Calculated properties

| Formula | Space group | Case | measured | Method | Result |
|---|---|---|---|---|---|
| tetragonal BiKSe6Ti2 | P4/mmm | - | - | DFT-PBE | ΔEf -0.71 eV per atom |
| hexagonal ordered W0.5Mo0.5Ni3 | P-6m2 | - | - | DFT-PBE | mean atomic volume 12.0 Å3/atom |
| HfN | P63/mmc | - | HfN (Fm-3m): formation enthalpy -369.3 kJ/mol (298 K) | DFT (LDA) | ΔEf -2.39 eV per atom |
| orthorhombic ordered Ge0.875Si0.125 | Amm2 | [001], [100] shear strain component = +6.75% | - | DFT-PBE | calculated energy band gap 0.00 eV |
| hexagonal FeGaO5Zn2 | P63/mmc | - | - | PBE+U | magnetic moment 0.56 μ_B/atom |
| orthorhombic ClHgPSr | Pmm2 | - | - | r2SCAN+D3(BJ)-ATM | lowest ω_opt(Γ) (< 0 if imaginary) 41.67 1/cm |
| rhombohedral ordered Ba0.25Sr0.75F2 | R-3m | (0001)-plane biaxial strain: +0.5% | - | DFT-PBEsol | εzz (z normal to the (0001) plane) -0.447 % |
| ilmenite-type MgGeO3 | R-3 | - | - | PET-MAD-S 1.6 (machine-learned potential) | GH 106.0 GPa; Young's modulus E in the Hill approximation 266.1 GPa; C11 373.6 GPa; C12 139.2 GPa; C13 80.11 GPa; C33 305.2 GPa |
| tetragonal O4TiV | P-421m | (100)-plane biaxial strain: -1.5% | - | DFT-PBEsol | mean atomic volume 10.0 Å3/atom |
| Ga8P3As5 | P2 | -1.5% uniaxial strain along [100] | - | GFN1-xTB (tight binding) | mean atomic volume 23.2 Å3/atom |
| Ga4Te3Se | P3m1 | +3% uniaxial strain along [0001] | - | PET-OMat-S+D3(BJ) (machine-learned potential) | mean atomic volume 29.3 Å3/atom |
| zinc-blende AlP | F-43m | - | smallest direct gap 3.56 eV (300 K) | WC | calculated minimum vertical band gap 3.124 eV |